1. InAlP2:C (space group P-4m2) with C substituting 1.56% of P, [C_P] = 3.4×10²⁰ cm⁻³, atomically ordered alloy, neutral dopants on a regular lattice, r2SCAN cell of the dopant-free crystal, SOC off: LAK on r2SCAN geometries (remark: not checked against measurements) energy of the conduction-band valley at fractional position 0.21 along the Γ→Z line relative to the conduction-band minimum, undoped host 0.137 eV, doped-minus-undoped energy of the conduction valley at 0.21 of the way from Γ to Z relative to the conduction band edge -0.012 eV, energy of the R conduction valley above the CBM, undoped host 0.323 eV, doping-induced change in the R conduction-valley energy relative to the CBM -0.020 eV
2. InAlP2:Si (P-4m2, [Si] = 6.8×10²⁰ cm⁻³, 6.25% of In sites), atomically ordered alloy, neutral dopants on a regular lattice, r2SCAN cell of the dopant-free crystal, SOC off: r2SCAN meta-GGA (remark: not checked against measurements) energy of the conduction-band valley at fractional position 0.21 along the Γ→Z line relative to the conduction-band minimum, undoped host 0.133 eV, doped-minus-undoped energy of the conduction valley at 0.21 of the way from Γ to Z relative to the conduction band edge -0.050 eV, energy of the R conduction valley above the CBM, undoped host 0.264 eV, doping-induced change in the R conduction-valley energy relative to the CBM -0.114 eV
3. InAlP2:Zn (P-4m2, [Zn] = 6.8×10²⁰ cm⁻³, 6.25% of Al sites), atomically ordered alloy, neutral dopants on a regular lattice, r2SCAN cell of the dopant-free crystal, SOC off: LAK on r2SCAN geometries (remark: not checked against measurements) energy of the conduction-band valley at fractional position 0.21 along the Γ→Z line relative to the conduction-band minimum, undoped host 0.137 eV, doped-minus-undoped energy of the conduction valley at 0.21 of the way from Γ to Z relative to the conduction band edge -0.009 eV, energy of the R conduction valley above the CBM, undoped host 0.323 eV, doping-induced change in the R conduction-valley energy relative to the CBM -0.027 eV
4. InAlP2 (P-4m2) with Sn on 3.12% of the In sites (3.4×10²⁰ cm⁻³), ordered alloy, periodic array of neutral dopants, at the undoped r2SCAN lattice, no spin-orbit coupling: LAK on r2SCAN geometries (remark: not checked against measurements; its carriers are neither clearly free nor bound) energy of the conduction-band valley at fractional position 0.21 along the Γ→Z line relative to the conduction-band minimum, undoped host 0.137 eV, energy of the R conduction valley above the CBM, undoped host 0.323 eV, doping-induced change in the R conduction-valley energy relative to the CBM 0.031 eV
5. InAlP2 (P-4m2) with S on 3.12% of the P sites (6.8×10²⁰ cm⁻³), ordered alloy, periodic array of neutral dopants, at the undoped r2SCAN lattice, no spin-orbit coupling: r2SCAN meta-GGA (remark: not checked against measurements) energy of the conduction-band valley at fractional position 0.21 along the Γ→Z line relative to the conduction-band minimum, undoped host 0.133 eV, doped-minus-undoped energy of the conduction valley at 0.21 of the way from Γ to Z relative to the conduction band edge -0.016 eV, energy of the R conduction valley above the CBM, undoped host 0.264 eV, doping-induced change in the R conduction-valley energy relative to the CBM -0.050 eV